In₃PBi₂ [#156]; PBEsol; c44 14.65 GPa; Poisson's ratio (Hill) 0.331; polycrystalline P-wave velocity 3.089 km/s; aggregate shear-wave velocity VS 1.554 km/s; Debye temperature from elastic constants 161.1 K
ordered Mg₀.₇₅Zn₀.₂₅Se [#166]; PET-OMAD-S (machine-learned potential); c44 38.34 GPa; Poisson's ratio (Hill) 0.263; polycrystalline P-wave velocity 4.938 km/s; aggregate shear-wave velocity VS 2.801 km/s; Debye temperature from elastic constants 343.0 K
SnGeBi2S5 [R3m]; r2SCAN+rVV10; c44 15.80 GPa; Poisson's ratio (Hill) 0.299
Nb2CSi [P63/mmc]; PET-OMAD-S (machine-learned potential); c44 172.8 GPa; Poisson's ratio (Hill) 0.276; polycrystalline P-wave velocity 7.024 km/s; aggregate shear-wave velocity VS 3.909 km/s; Debye temperature from elastic constants 541.5 K
Ti₂WIn [#123]; PET-OMat-S (machine-learned potential); c44 76.68 GPa; Poisson's ratio (Hill) 0.277; polycrystalline P-wave velocity 4.911 km/s; aggregate shear-wave velocity VS 2.729 km/s; Debye temperature from elastic constants 347.1 K
Sc₂Fe₃Ir [#166]; r2SCAN (remark: doubtful); c44 83.34 GPa; Poisson's ratio (Hill) 0.268; polycrystalline P-wave velocity 5.524 km/s; aggregate shear-wave velocity VS 3.110 km/s; Debye temperature from elastic constants 415.3 K
NaLuTe₂ [#164]; PET-OMat-S (machine-learned potential); c44 13.94 GPa; Poisson's ratio (Hill) 0.257; polycrystalline P-wave velocity 2.999 km/s; aggregate shear-wave velocity VS 1.715 km/s; Debye temperature from elastic constants 179.8 K
Cs₂KOBr [#123]; SevenNet-l3i5 (machine-learned potential); c44 7.02 GPa; Poisson's ratio (Hill) 0.302; polycrystalline P-wave velocity 2.690 km/s; aggregate shear-wave velocity VS 1.434 km/s; Debye temperature from elastic constants 142.7 K